Within PBEsol (partly with r2SCAN force constants) + T-matrix and Boltzmann transport, Li substituting for C (Li$_{C}$) in 4H-carborundum (P6$_{3}$mc) (4H phase, Li displaced from the quasi-cubic C site into an interstitial-vacancy-like geometry, -1 charge state, 1×10²⁰ defects per cm³, without phonon-electron scattering, isotropic average) (remark: the same calculation in r2SCAN missed its lab check on dopants that give free carriers; the defect's scattering is probably a little low; from a small supercell, whose images affect the defect strongly) is found to have a reduction in lattice thermal conductivity at 300 K of 57 % and a thermal resistivity increment ΔW (300 K) of 3.2 m K/kW.
Interstitial B in C (Fd-3m) (neutral, 1 unpaired electron, 1e20 defects/cm³) was studied in HSE06 (partly with r2SCAN force constants) + T-matrix and Boltzmann transport (remark: the same calculation in r2SCAN missed its lab check; leaves out scattering by the defect's spin or reorientation; from a small supercell, whose images affect the defect strongly), where its reduction in lattice thermal conductivity at 300 K equals 73 % and its thermal resistivity increment ΔW (300 K) equals 1.0 m K/kW.
A substitutional S impurity (S$_{Ge}$) in germanium (defect conc. 1E20/cm³, charge 0) was studied in HSE06 (partly with r2SCAN force constants) + T-matrix and Boltzmann transport (remark: the same calculation in r2SCAN missed its lab check; rough, as its electronic state depends on the k-points; the force constants are rough), where its reduction in lattice thermal conductivity at 300 K equals 48 % and its thermal resistivity increment ΔW (300 K) equals 14 m K/kW.